Relaxed structures from a DFT study of a free-standing (001) film of 12 cation layers cut from polar orthorhombic (Pca21) ZrO2; polar axis c, with 1 × (F⁻ added on the positive face and O replaced by F on the negative face) per 27 Å² cell

They can include metastable forms, forms that only their symmetry keeps from distorting, and reference structures, such as a clean host or a free molecule. Many lattices were held, and may come from another functional. Learned potentials proposed many of the starting structures, and made any amorphous part.

A film (48 O and 24 Zr atoms), relaxed in r2SCAN+rVV10:
72
Lattice="5.0622 0 0 0 5.2732 0 0 0 44.1" pbc="T T F"
O 0.388 0.595 6.992
O 4.682 3.232 6.991
Zr 0.932 2.205 8.026
Zr 4.139 4.841 8.026
O 2.592 0.872 8.84
O 2.478 3.508 8.84
O 5.051 1.014 9.484
O 0.019 3.65 9.484
Zr 3.56 2.278 10.301
Zr 1.51 4.915 10.301
O 2.126 1.363 11.373
O 2.945 4 11.372
O 4.643 2.234 12.083
O 0.426 4.871 12.082
Zr 1.057 1.334 13.149
Zr 4.013 3.971 13.149
O 2.503 2.619 14.051
O 2.566 5.256 14.051
O 5.04 0.102 14.563
O 0.03 2.739 14.563
Zr 3.596 1.385 15.465
Zr 1.474 4.021 15.465
O 2.148 0.46 16.546
O 2.923 3.097 16.545
O 4.677 1.375 17.227
O 0.392 4.012 17.226
Zr 1.067 0.454 18.307
Zr 4.003 3.09 18.307
O 2.509 1.731 19.216
O 2.561 4.367 19.216
O 0.029 1.855 19.719
O 5.041 4.492 19.719
Zr 3.599 0.495 20.628
Zr 1.471 3.132 20.628
O 2.913 2.201 21.713
O 2.158 4.837 21.713
O 4.688 0.496 22.385
O 0.381 3.133 22.384
Zr 4.003 2.201 23.47
Zr 1.068 4.838 23.47
O 2.511 0.839 24.38
O 2.561 3.475 24.379
O 0.03 0.965 24.881
O 5.041 3.601 24.882
Zr 1.473 2.24 25.791
Zr 3.599 4.876 25.791
O 2.921 1.315 26.873
O 2.152 3.951 26.874
O 0.388 2.237 27.55
O 4.684 4.873 27.551
Zr 4.007 1.31 28.633
Zr 1.066 3.946 28.634
O 2.561 2.585 29.537
O 2.512 5.222 29.537
O 0.036 0.073 30.047
O 5.038 2.709 30.048
Zr 1.485 1.351 30.951
Zr 3.59 3.988 30.951
O 2.956 0.449 32.019
O 2.119 3.085 32.02
O 0.412 1.329 32.725
O 4.662 3.965 32.726
Zr 4.044 0.412 33.799
Zr 1.032 3.049 33.799
O 2.553 1.678 34.615
O 2.523 4.314 34.616
O 5.012 1.82 35.259
O 0.063 4.457 35.26
Zr 1.61 0.489 36.073
Zr 3.466 3.126 36.073
O 2.154 2.098 37.108
O 2.922 4.735 37.109

A film (48 O and 24 Zr atoms), relaxed in r2SCAN+rVV10:
72
Lattice="5.0622 0 0 0 5.2732 0 0 0 44.1" pbc="T T F"
O 0.382 0.544 7
O 4.676 3.181 7
Zr 0.926 2.152 8.035
Zr 4.132 4.789 8.035
O 2.585 0.822 8.849
O 2.472 3.458 8.848
O 5.044 0.967 9.493
O 0.014 3.603 9.493
Zr 3.554 2.232 10.309
Zr 1.504 4.869 10.309
O 2.12 1.321 11.381
O 2.938 3.958 11.38
O 4.639 2.199 12.091
O 0.419 4.837 12.09
Zr 1.052 1.301 13.157
Zr 4.007 3.938 13.157
O 2.498 2.582 14.058
O 2.561 5.219 14.058
O 5.035 0.068 14.572
O 0.025 2.705 14.572
Zr 3.591 1.347 15.472
Zr 1.468 3.984 15.472
O 2.122 0.443 16.543
O 2.939 3.08 16.542
O 4.651 1.323 17.246
O 0.408 3.96 17.245
Zr 1.063 0.42 18.315
Zr 3.997 3.057 18.315
O 2.501 1.705 19.218
O 2.559 4.342 19.218
O 0.029 1.824 19.728
O 5.032 4.46 19.728
Zr 3.595 0.472 20.631
Zr 1.466 3.109 20.631
O 2.943 2.209 21.698
O 2.119 4.845 21.699
O 4.65 0.448 22.404
O 0.411 3.085 22.404
Zr 3.998 2.183 23.472
Zr 1.064 4.82 23.472
O 2.502 0.83 24.374
O 2.56 3.467 24.374
O 0.029 0.949 24.884
O 5.033 3.585 24.884
Zr 1.467 2.232 25.787
Zr 3.595 4.869 25.787
O 2.943 1.332 26.855
O 2.12 3.968 26.855
O 0.41 2.209 27.559
O 4.651 4.845 27.56
Zr 4.001 1.307 28.628
Zr 1.062 3.943 28.628
O 2.559 2.588 29.527
O 2.505 5.225 29.527
O 0.033 0.071 30.043
O 5.031 2.708 30.043
Zr 1.479 1.355 30.941
Zr 3.585 3.991 30.941
O 2.959 0.46 32.005
O 2.105 3.096 32.006
O 0.415 1.326 32.721
O 4.648 3.962 32.721
Zr 4.038 0.417 33.79
Zr 1.026 3.054 33.79
O 2.548 1.684 34.606
O 2.516 4.321 34.607
O 5.007 1.826 35.251
O 0.058 4.463 35.251
Zr 1.604 0.496 36.065
Zr 3.461 3.133 36.065
O 2.149 2.105 37.1
O 2.916 4.741 37.1

A film (48 O and 24 Zr atoms), relaxed in r2SCAN+rVV10:
72
Lattice="5.0622 0 0 0 5.2732 0 0 0 45.1" pbc="T T F"
O 1.795 3.964 6.977
O 4.177 1.298 7.166
Zr 0.575 5.25 7.875
Zr 2.987 2.64 8.034
O 4.337 4.006 8.721
O 1.491 1.494 8.922
O 1.684 4.224 9.592
O 3.86 1.734 9.882
Zr 0.23 3.094 10.509
Zr 2.61 0.409 10.758
O 3.991 4.319 11.446
O 1.172 1.606 11.673
O 1.327 4.193 12.189
O 3.635 1.368 12.544
Zr 2.233 2.66 13.256
Zr 4.928 5.269 13.322
O 3.536 3.988 14.03
O 1.393 1.126 14.403
O 1.064 3.719 14.791
O 4.087 0.901 15.237
Zr 2.53 4.903 15.755
Zr 0.265 2.247 16.112
O 3.747 3.492 16.575
O 1.829 1.157 17.091
O 1.382 3.861 17.411
O 4.553 1.523 18.004
Zr 2.902 2.728 18.393
Zr 0.699 0.073 18.783
O 4.095 4.195 19.153
O 2.246 1.203 19.767
O 1.763 3.764 20.038
O 5.001 0.758 20.708
Zr 3.304 4.903 21.031
Zr 1.107 2.271 21.431
O 4.469 3.383 21.748
O 2.658 1.142 22.42
O 2.161 3.863 22.67
O 0.36 1.625 23.363
Zr 3.711 2.729 23.664
Zr 1.517 0.091 24.065
O 4.865 4.265 24.367
O 3.064 1.232 25.059
O 2.567 3.785 25.309
O 0.758 0.753 25.983
Zr 4.116 4.92 26.3
Zr 1.919 2.277 26.696
O 0.221 3.405 27.017
O 3.462 1.143 27.688
O 2.978 3.857 27.965
O 1.132 1.583 28.578
Zr 4.529 2.733 28.944
Zr 2.323 0.112 29.335
O 0.661 4.197 29.713
O 3.841 1.254 30.311
O 3.394 3.824 30.648
O 1.48 0.88 31.156
Zr 4.953 4.925 31.617
Zr 2.696 2.293 31.968
O 1.116 3.551 32.466
O 4.152 1.114 32.918
O 3.814 3.808 33.379
O 1.696 1.391 33.704
Zr 0.307 2.664 34.375
Zr 2.973 0.071 34.513
O 1.446 4.141 35.202
O 3.929 1.631 35.459
O 3.798 4.484 36.3
O 1.206 1.82 36.352
Zr 2.348 3.291 37.127
Zr 4.847 0.725 37.233
O 1.142 4.592 37.99
O 3.624 2.003 38.123

A film (48 O and 24 Zr atoms), relaxed in r2SCAN+rVV10:
72
Lattice="5.0622 0 0 0 5.2732 0 0 0 45.2" pbc="T T F"
O 2.612 0.626 7.013
O 0.126 3.301 7.127
Zr 3.833 1.905 7.904
Zr 1.331 4.601 7.997
O 0.189 0.798 8.783
O 2.781 3.415 8.833
O 2.908 0.994 9.679
O 0.424 3.739 9.892
Zr 1.936 2.541 10.621
Zr 4.352 5.209 10.736
O 0.643 1.235 11.449
O 2.817 4.06 11.734
O 3.101 1.476 12.229
O 0.148 4.264 12.587
Zr 1.658 0.303 13.171
Zr 3.949 2.953 13.481
O 0.403 1.646 14.03
O 2.412 4.045 14.454
O 2.79 1.36 14.845
O 4.794 3.777 15.295
Zr 1.287 2.483 15.81
Zr 3.536 5.125 16.156
O 0.029 1.133 16.666
O 2.012 4.013 17.135
O 2.408 1.422 17.487
O 4.403 4.285 17.939
Zr 0.888 0.3 18.469
Zr 3.138 2.949 18.807
O 4.658 1.628 19.35
O 1.666 4.067 19.793
O 1.976 1.373 20.132
O 4.121 3.894 20.519
Zr 0.448 2.48 21.138
Zr 2.821 5.138 21.434
O 3.991 1.48 22.045
O 1.525 3.796 22.428
O 1.509 1.158 22.749
O 4.013 4.103 23.135
Zr 2.82 2.497 23.737
Zr 0.457 5.114 24.052
O 4.108 1.239 24.643
O 1.997 4.014 25.055
O 1.658 1.439 25.375
O 4.691 4.294 25.868
Zr 3.134 0.318 26.365
Zr 0.906 2.935 26.723
O 4.377 1.696 27.198
O 2.442 4.059 27.709
O 2.002 1.363 28.019
O 0.096 3.705 28.585
Zr 3.534 2.485 29.006
Zr 1.316 5.126 29.385
O 4.745 1.052 29.792
O 2.856 4.007 30.363
O 2.399 1.436 30.675
O 0.518 4.395 31.257
Zr 3.94 0.315 31.653
Zr 1.728 2.955 32.033
O 0.077 1.763 32.427
O 3.25 4.087 32.998
O 2.806 1.381 33.359
O 0.911 3.692 33.893
Zr 4.364 2.48 34.324
Zr 2.121 5.123 34.67
O 0.483 1.037 35.102
O 3.575 3.951 35.595
O 3.224 1.393 36.126
O 1.197 4.275 36.507
Zr 4.782 0.263 37.046
Zr 2.433 2.963 37.271
O 0.876 1.681 37.859
O 3.644 4.254 38.187
